First-principles data

When MgO (Fm-3m) is measured, the band gap is 7.8 eV (magnesia). MgO (Fm-3m) was studied in HSE06@PBE, where its calculated energy gap equals 6.63 eV.

Cadmium on the indium site (Cd_In) in rhombohedral indium aluminum oxide InAl3O6 (R3) (1 in 4) was studied in DFT-PBEsol, where its a equals 4.970 Å, its c equals 13.34 Å, its average distance from the impurity site to the 6 nearest atoms equals 2.240 Å and its change in average atomic volume equals 0.323 %.

As measured, BeAl2O4 (chrysoberyl, Pnma) has a band gap of 9.0 eV (single crystal). Within HSE06+D4, BeAl2O4 (P21/m) is found to have a calculated energy gap of 6.10 eV.

Nitrogen on the carbon site (N_C) (next to 1 Si and 3 Ti) in hexagonal TiSi2C3 (P63mc) (16.7% N) was studied in DFT-r2SCAN (remark: doubtful: the moment doesn't fit the electron count, so bands are partly filled on this k-mesh), where its calculated largest eigenvalue gap in the neighborhood of the Fermi level equals 0.327 eV and its calculated occupied-unoccupied gap equals 0.000 eV.

a (11-20)-oriented rhombohedral Cd2Zn3S4Te surface (R3m) (8.1 Å film) was studied in DFT-PBE, where its IP equals 5.42 eV.

Within DFT-PBEsol, a (11-20)-oriented rhombohedral scandium indium nitride ScInN2 surface (R-3m) (9.8 Å film) is found to have an electron affinity (EA) of 3.81 eV.

A slab model of the (10-10) surface of indium arsenide InAs (about 8 Å thick, with Sb for the outermost As) was studied in DFT-PBE, where its IP equals 4.25 eV.

Within DFT-PBEsol, a (11-20)-oriented rhombohedral silver cobalt oxide AgCoO2 surface (R-3m) (5.7 Å film) is found to have an electron affinity (EA) of 4.41 eV.

a (10-10)-oriented trigonal magnesium tin bromide MgSn2Br6 surface (P-31m) (18.5 Å film) was studied in DFT-PBEsol, where its mean nearest-neighbour distance equals 2.726 Å, its z_max − z_min of the slab's atomic positions equals 16.21 Å and its shortest nearest-neighbor distance equals 2.568 Å.

Within DFT-PBE, rhombohedral intermetallic TlGa3Al4 (R-3m) (remark: doubtful: it includes the strain energy of another functional's geometry) is found to have a formation energy referenced to the R-3m phases of GaAl and TlAl of 45.79 meV atom⁻¹.

Within DFT (LDA), a neutral Li interstitial in SnSiO4 (Cmmm) (24-atom cell) is found to have a calculated largest eigenvalue gap in the neighborhood of the Fermi level of 2.167 eV and a calculated occupied-unoccupied gap of 0.000 eV.

Within DFT-PBE, a (11-20)-oriented rhombohedral magnesium cadmium telluride MgCdTe2 surface (R3m) (9.3 Å film) is found to have an electron affinity (EA) of 3.71 eV.

A neutral Te vacancy in 1T-TiTe2 (P-3m1) (27-atom cell, Te-rich) was studied in r²SCAN+D3(BJ), where its ΔEf equals 2.43 eV.

Within DFT-PBE, the (001) surface of W2MoSi6 (C2/m) (8.9 Å film) is found to have a mean nearest-neighbour distance of 2.532 Å, a z_max − z_min of the slab's atomic positions of 8.081 Å and a shortest nearest-neighbor distance of 2.454 Å.

Within HSE06@PBE, a (001)-oriented monoclinic HfO2 surface (P21/c) (5.3 Å film) is found to have an IP of 8.31 eV.

Within DFT-PBEsol, a (110)-oriented surface of thortveitite (Sc2Si2O7) (C2/m) (10.2 Å film) is found to have a calculated energy gap of 4.23 eV.

A neutral lead vacancy defect (Vac_Pb) in a sheet of lead oxide PbO (36-atom cell, O-rich) was studied in SevenNet-l3i5 (machine-learned potential), where its ΔEf equals 1.03 eV.

Within DFT-PBEsol, a (010)-oriented orthorhombic intermetallic Ir3Pt surface (Pmmn) (7.7 Å film) is found to have a density of states N(E) averaged over approximately EF ± 0.2 eV of 1.364 states/eV per atom.

Within DFT-r2SCAN, cadmium on the indium site (Cd_In) (4-fold site) in monoclinic indium gallium aluminum oxide In2GaAlO6 (Cm) (1 in 6) is found to have a net spin magnetization integrated over the cell of 1 μB and a largest on-site spin moment of 0.171 μB.

monoclinic In3Al3As2PBi3 (Cm) was studied in DFT-PBE, where its formation enthalpy equals -0.12 eV atom⁻¹.

In experiments on bulk SiO2 (phase not stated), the band gap is 9.0 eV (indirect). Within HSE06@PBE, a (110)-oriented α-cristobalite SiO2 surface (P41212) (10.5 Å film) is found to have a calculated energy gap of 4.45 eV.

Within EAM (force field), cubic intermetallic Ta3Mo5 (Im-3m) is found to have a bulk modulus B of 236 GPa.

Experiment gives LiNbO3 (R3c) an electron affinity of 1.5 eV. Within HSE06@PBE, a (11-20)-oriented trigonal LiNbO3 surface (7.8 Å film) is found to have an electron affinity (EA) of 3.42 eV.

The (11-20) surface of MgSnSb2 (R3m) (6.9 Å film) was studied in SevenNet-0 (machine-learned potential), where its surface formation energy equals 0.34 J m⁻².

Within DFT-PBEsol, a (010)-oriented monoclinic cesium palladium nickel antimonide Cs4PdNiSb4 surface (C2/m) (7.6 Å film) (remark: doubtful: the cells may differ in a second way, such as a distortion that only some of them made, so their differences needn't come from the stated change) is found to have an IP of 2.44 eV.

Within PBEsol+D3(BJ), a sheet of Ga8Se5TeS2 (remark: doubtful) is found to have an IP of 5.54 eV.

Within DFT-PBE, tantalum on the vanadium site (Ta_V) in MgCu2-type ZrV2 (1 in 16) (remark: doubtful) is found to have a density of states N(E) averaged over approximately EF ± 0.4 eV of 1.798 states/eV per atom.

A slab model of the (110) surface of gallium phosphide GaP (about 10 Å thick, with Sb for the outermost P) was studied in PBE+D4, where its vacuum work function equals 4.02 eV.

Within r²SCAN+rVV10, a neutral nitrogen vacancy defect (Vac_N) (site 1 of 4) in monoclinic AlB3N4 (Pm) (32-atom cell) is found to have a calculated largest eigenvalue gap in the neighborhood of the Fermi level of 1.884 eV and a calculated occupied-unoccupied gap of 0.765 eV.

A 2D sheet of monoclinic Sn2Ge2SeTe3 (Pm) (2 layers) was studied in rev-vdW-DF2 (remark: doubtful), where its cleavage energy Ecl equals 0.43 J m⁻².

Within DFT-HSE06, monoclinic Sb4S3Te3 (Cm) is found to have a calculated energy gap of 0.72 eV.

Within DFT-PBEsol, a (111)-oriented antifluorite Li2Se surface (Fm-3m) (13.7 Å film) is found to have a surface formation energy of 0.33 J m⁻².